ordered Mg0.25Hg0.25Zn0.5Te (P-4m2, #115); MACE-MPA-0 (machine-learned potential); E_f -0.5 eV/atom
ordered Hf0.5Ti0.5O2 (I-4m2, #119), applied [110]–[001] shear of +2.25%; DFT-PBE (remark: doubtful: the cells may differ in a second way, such as a distortion that only some of them made, so their differences needn't come from the stated change); electron effective mass m* 1.01 mₑ
ordered In0.25Ga0.25Al0.5N (P3m1, #156); PET-OMAD-S (machine-learned potential) (remark: without LO-TO splitting); maximum zone-center phonon frequency (no LO-TO splitting) 793 cm-1
Ga (Im-3m); PET-OMat-S (machine-learned potential); total-energy difference E − E_I-43d 8.04 meV per atom
ordered RbI0.5Br0.5 (P4/mmm, #123); SevenNet-0 (machine-learned potential); shear modulus (VRH average) 5.47 GPa; polycrystalline Young's modulus (Hill) 14.34 GPa; C11 27.25 GPa; C12 5.36 GPa; C13 5.55 GPa; C33 26.33 GPa
YScAlN3 (yttrium scandium aluminum nitride) (P3m1, #156); DFT-PBEsol; E_f -1.6 eV/atom
α-Pd3Mg (I4/mmm, #139); DFT-PBE; average DOS within approximately ±0.2 eV of the Fermi level 0.877 states/eV per atom
Cu-Ga-Bi compound Cu6GaBi (Pmm2, #25); DFT-PBE; mean atomic volume 15 Å^3/atom